{"formula": "Sr3As4", "sg": "Fdd2", "xc": "DFT-HSE06", "calculated Eg^dir [eV]": 1.40, "calculated energy gap including spin-orbit interaction [eV]": 1.12}
{"formula": "Hf2CoGa3", "sg": "Cm", "xc": "DFT-r2SCAN", "dNN(Co–Ga) [Å]": 2.36, "nearest-neighbour Ga–Ga distance [Å]": 2.49, "dNN(Hf–Co) [Å]": 2.75, "dNN(Hf–Ga) [Å]": 2.81}
{"formula": "Fe2Pd9Au", "sg": "P4/mmm", "xc": "r²SCAN + SOC", "anisotropy constant K [MJ/m³]": -0.38, "magnetic anisotropy energy (MAE) [meV per magnetic atom]": -0.21, "spin magnetization μ₀M [T]": 0.64}
{"formula": "Mn2Pd9Ga", "sg": "P4/mmm", "xc": "DFT-r2SCAN", "electric field gradient Vzz at Mn [×10²¹ V/m²]": 0.03, "electric field gradient Vzz at Ga [×10²¹ V/m²]": -0.58, "quadrupole asymmetry parameter for gallium": 0.00, "magnitude of e²qQ/h at the Ga site [MHz]": 2.41, "maximum gallium nuclear quadrupole resonance (NQR) frequency [MHz]": 1.21}
{"formula": "Ni4IrCu3", "sg": "P2/c", "xc": "DFT-r2SCAN", "average Bader charge of Ni [e]": 0.06, "average Bader charge of Ir [e]": -0.60, "average Bader charge of Cu [e]": 0.11}
{"formula": "A-site-ordered perovskite NaCu3Ru4O12", "xc": "r²SCAN+U", "calculated band-gap energy [eV]": 0.0}
{"formula": "Cs2LiCu3F12", "sg": "R-3m", "xc": "DFT-r2SCAN", "electric field gradient Vzz at Cs [×10²¹ V/m²]": 1.28, "quadrupole asymmetry parameter for cesium": 0.72, "magnitude of e²qQ/h at the Cs site [MHz]": 0.106, "maximum cesium nuclear quadrupole resonance (NQR) frequency [MHz]": 0.022, "electric field gradient Vzz at Li [×10²¹ V/m²]": -0.019, "quadrupole asymmetry parameter for lithium": 0.31}
{"formula": "CaLa5Au6", "sg": "Immm", "xc": "DFT-r2SCAN", "average Bader charge of Ca [e]": 1.38, "average Bader charge of La [e]": 1.51, "average Bader charge of Au [e]": -1.49}
{"formula": "CaLaAu2Zn2", "sg": "P-3m1", "xc": "DFT-r2SCAN", "DOS at EF with SOC [per eV per atom]": 0.60}
{"formula": "CsNaZnTe2", "sg": "C2/c", "xc": "r²SCAN + SOC", "valence-band spin splitting [meV]": 0.00, "valence-band linear Rashba/Dresselhaus spin-splitting coefficient [eV Å]": 0.00, "conduction-band spin splitting [meV]": 0.00, "conduction-band spin-splitting coefficient α [eV Å]": 0.00}
{"formula": "SrPd3Sn2", "sg": "P6/mmm", "xc": "DFT-r2SCAN", "DOS(EF) [per eV per atom]": 0.49}
{"formula": "KCu(SO4)2", "sg": "P-1", "xc": "DFT-r2SCAN", "ΔE_hull [meV/atom]": 35, "crystal binding energy relative to isolated atoms [eV per atom]": 4.19, "density ρ [g/cm³]": 3.02}
{"formula": "Mn2TiS4", "sg": "C2/m", "xc": "DFT-r2SCAN", "formation energy per atom [eV per atom]": -1.2}
{"formula": "Pd8Pt2In", "sg": "C2/m", "xc": "DFT-r2SCAN", "mean Pd Bader volume [Å3]": 15.1, "mean Pt Bader volume [Å3]": 16.8, "mean In Bader volume [Å3]": 14.0}
{"formula": "VPd6Sn", "sg": "P4/mmm", "xc": "DFT-r2SCAN", "compression modulus [GPa]": 174}
{"formula": "SrGa2Ge2O8", "sg": "P21/c", "xc": "DFT-HSE06", "calculated Eg^dir [eV]": 5.15, "calculated energy gap including spin-orbit interaction [eV]": 5.15}